formula, functional, remark, reaction energy for separately adsorbed reactants and products [eV]
CCH2CH2CCCHCHC* → CCHCH2CCCHCHC* + H* on Ru(0001), optB88-vdW//rev-vdW-DF2, not checked against measurements, -0.07